Calculated properties

| formula | case | method | remark | O K-edge absorption onset shift relative to the same atom without the defect [eV] | shift in the center of gravity of the O K-edge absorption relative to the same atom without the defect [eV] |
|---|---|---|---|---|---|
| InGaZnO4 with an amorphous structure | O atom (neighbours Ga at 1.81 Å (which has 4 O), Zn at 1.96 Å (4 O), In at 2.00 Å (4 O); 2.56 Å from the defect) at an O vacancy (charge +2; the missing O was bonded to 2 In and 1 Zn; nearest metals In at 2.0 Å, In at 2.1 Å, Zn at 2.8 Å, Zn at 3.5 Å and Ga at 3.6 Å) | LAK with a full core hole on r2SCAN geometries | such values missed their lab check; a learned potential made the glass; includes a lasting rearrangement of the glass | -0.96 | -0.09 |
| Ga2O3 with an amorphous structure | O atom (neighbours Ga at 1.78 Å (which has 4 O), Ga at 1.78 Å (4 O); 3.63 Å from the defect) at an O vacancy (charge 0; the missing O was bonded to 3 Ga; nearest metals Ga at 1.3 Å, Ga at 1.7 Å, Ga at 2.4 Å, Ga at 3.3 Å and Ga at 3.7 Å) | r2SCAN with a full core hole | such values missed their lab check; a learned potential made the glass | -1.22 | -0.14 |
| amorphous In-Ga-Zn-O (In:Ga:Zn = 1:3:2) | O atom (neighbours Ga at 1.81 Å (which has 3 O), Ga at 1.90 Å (4 O), Zn at 2.09 Å (4 O); 2.7 Å from the defect) at an O vacancy (charge +2; the missing O was bonded to 2 Ga and 1 Zn; nearest metals Ga at 2.3 Å, Zn at 2.7 Å, Ga at 3.2 Å, Ga at 3.4 Å and Zn at 3.5 Å) | r2SCAN with half a core hole | such values missed their lab check; a learned potential made the glass | -1.12 | -0.27 |
| amorphous In-Ga-Zn-O (In:Ga:Zn = 4:1:1) | O atom (of a hydroxyl; neighbours In at 2.12 Å (which has 5 O), In at 2.21 Å (6 O), Zn at 2.36 Å (5 O); H at 0.984 Å; 0.98 Å from the defect) at interstitial H (charge +1; as a hydroxyl; nearest metals Ga at 2.5 Å, In at 2.5 Å, In at 2.5 Å, Zn at 2.7 Å and In at 3.3 Å) | r2SCAN with a full core hole | such values missed their lab check; a learned potential made the glass | 1.93 | 0.93 |
| amorphous In-Ga-Zn oxide (In:Ga:Zn = 3:1:2) | O atom (of a hydroxyl; neighbours Zn at 1.97 Å (which has 5 O), In at 2.31 Å (5 O), In at 2.34 Å (5 O); H at 0.998 Å; 1.0 Å from the defect) at interstitial H (charge +1; as a hydroxyl; nearest metals Zn at 2.3 Å, Zn at 2.3 Å, In at 2.6 Å, In at 2.9 Å and In at 3.0 Å) | LAK with a full core hole on r2SCAN geometries | such values missed their lab check; a learned potential made the glass | 1.79 | 1.09 |
| a-In-Ga-O (cation ratio In:Ga = 1:1) | O atom (neighbours Ga at 1.81 Å (which has 4 O), In at 2.06 Å (6 O), In at 2.30 Å (6 O); 2.9 Å from the defect) at an O vacancy (charge 0; the missing O was bonded to 1 In and 2 Ga; nearest metals Ga at 1.6 Å, In at 2.2 Å, Ga at 3.1 Å, Ga at 3.7 Å and In at 3.8 Å) | r2SCAN with half a core hole | such values missed their lab check; a learned potential made the glass | 0.02 | -0.34 |
| amorphous In-Ga-Zn-O (In:Ga:Zn = 1:2:1) | O atom (of a hydroxyl; neighbours Zn at 1.99 Å (which has 4 O), Zn at 2.03 Å (4 O), Zn at 2.09 Å (4 O); H at 0.967 Å; 0.97 Å from the defect) at interstitial H (charge +1; as a hydroxyl; nearest metals Zn at 2.5 Å, Zn at 2.5 Å, Zn at 2.5 Å, Ga at 3.2 Å and Ga at 3.2 Å) | r2SCAN with a full core hole | such values missed their lab check; a learned potential made the glass | 1.09 | 0.59 |
| amorphous In-Ga-Zn-O (In:Ga:Zn = 1:3:6) | O atom (neighbours Ga at 1.85 Å (which has 4 O), Ga at 1.85 Å (4 O), Zn at 2.02 Å (3 O); 3.46 Å from the defect) at an O vacancy (charge 0; the missing O was bonded to 1 Ga and 2 Zn; nearest metals Ga at 1.5 Å, Zn at 1.6 Å, Zn at 2.6 Å, Ga at 2.9 Å and Zn at 3.7 Å) | LAK with a full core hole on r2SCAN geometries | such values missed their lab check; a learned potential made the glass; includes a lasting rearrangement of the glass | -0.67 | 0.19 |